Q: What does PET-OMat-S (machine-learned potential) give for Zn3SiGe2C3S3 (P31m)?
A: The formation energy is -0.03 eV/atom.

Task: estimate the PBEsol result for Ti3Pt5Ag4 (Cm).
Answer: formation energy -0.34 eV/atom

Q: What does PBEsol give for Ag3Br5 (C2/m)?
A: The formation energy is -0.40 eV/atom.

Task: estimate the TM result for Co3Pd (I4/mmm) (remark: doubtful: it includes the strain energy of another functional's geometry).
Answer: formation energy 0.07 eV/atom

Task: estimate the PBEsol result for NbAuSe2 (P6_3/mmc).
Answer: formation energy -0.60 eV/atom

Q: What does r2SCAN+rVV10 give for NiWP2 (P6_3/mmc)?
A: The formation energy is -0.52 eV/atom.

Q: What does r2SCAN give for Ti3MoAlCo (Amm2)?
A: The formation energy is -0.32 eV/atom.

Q: What does r2SCAN give for SrCoSi (P4/nmm)?
A: The formation energy is -0.43 eV/atom.

Q: What does HSE06 give for Zr4FeCu3 (P4/mmm) (remark: doubtful: it includes the strain energy of another functional's geometry)?
A: The formation energy is -0.04 eV/atom.

Task: estimate the OFR2 result for SrCaAg2 (P4/mmm) (remark: doubtful: it includes the strain energy of another functional's geometry).
Answer: formation energy -0.22 eV/atom

Task: estimate the HSE06 result for YMnSiN (P4/nmm) (remark: doubtful: it includes the strain energy of another functional's geometry).
Answer: formation energy -0.77 eV/atom

Task: estimate the HSE06 result for Ir4Sb3AsTe4 (P1) (remark: doubtful: two programs disagree under PBEsol).
Answer: formation energy -0.63 eV/atom

Task: estimate the PBEsol result for CaNiSi2 (Cmcm).
Answer: formation energy -0.66 eV/atom

Task: estimate the LDA result for Zr6CN3 (C2) (remark: doubtful: it includes the strain energy of another functional's geometry).
Answer: formation energy -1.69 eV/atom

Task: estimate the vdW-DF2 result for Cu2GeSSe2 (Cmc2_1) (remark: doubtful: it includes the strain energy of another functional's geometry).
Answer: formation energy -0.23 eV/atom

Q: What does r2SCAN+SOC give for Nb3Au2 (I4/mmm) (remark: doubtful: it includes the strain energy of another functional's geometry)?
A: The formation energy is -0.22 eV/atom.

Task: estimate the SCAN+rVV10 result for CaGa4 (C2/m) (remark: doubtful: it includes the strain energy of another functional's geometry).
Answer: formation energy -0.44 eV/atom

Q: What does rMS-RPBEl give for Hf6Ga2N (Fm-3m)?
A: The formation energy is -0.55 eV/atom.

Task: estimate the PBEsol result for K2Hg2SO3Cl4 (P2_1/m).
Answer: formation energy -1.32 eV/atom

Q: What does MACE-MPA-0 (machine-learned potential) give for CsRbNa2SeS (Imm2)?
A: The formation energy is -1.08 eV/atom.

Task: estimate the HSE06 result for SrMgH4 (Cmc2_1).
Answer: formation energy -0.43 eV/atom

Q: What does r2SCAN give for D023 MgAg3?
A: The formation energy is -0.13 eV/atom.

Task: estimate the HSE06 result for beta′-MoO3 (P2_1/c) (remark: doubtful).
Answer: formation energy -1.88 eV/atom
Measurements on MoO3 (Pnma) find a formation enthalpy of -176.5 kcal/mol, or -1.913 eV/atom (291 K).

Task: estimate the r2SCAN+D3(BJ) result for SbAs3P12 (R3m) (remark: doubtful: it includes the strain energy of another functional's geometry).
Answer: formation energy 0.13 eV/atom

Q: What does r2SCAN+SOC give for TaW (Fd-3m)?
A: The formation energy is -0.06 eV/atom.

Q: What does SOGGA11 give for Ba3CaSr4Cd8 (R3m) (remark: doubtful: it includes the strain energy of another functional's geometry)?
A: The formation energy is -0.24 eV/atom.

Q: What does PBEsol give for CoPS (Pca2_1)?
A: The formation energy is -0.73 eV/atom.

Task: estimate the LDA result for AgCu6 (Immm) (remark: doubtful: it includes the strain energy of another functional's geometry).
Answer: formation energy 0.08 eV/atom

Task: estimate the MS1 result for CuGe2P3 (Imm2) (remark: doubtful: it includes the strain energy of another functional's geometry).
Answer: formation energy -0.08 eV/atom

Q: What does PET-MAD-S 1.6 (machine-learned potential) give for Cu2GeSTe2 (Imm2)?
A: The formation energy is -0.18 eV/atom.

Task: estimate the LDA result for hexagonal Ga2S3 (remark: doubtful: it includes the strain energy of another functional's geometry).
Answer: formation energy -0.74 eV/atom
Experimentally, Ga2S3 (Cc) has a formation enthalpy of -516.3 kJ/mol (298 K).

Q: What does HSE06 give for AcHO2 (P2_1)?
A: The formation energy is -2.63 eV/atom.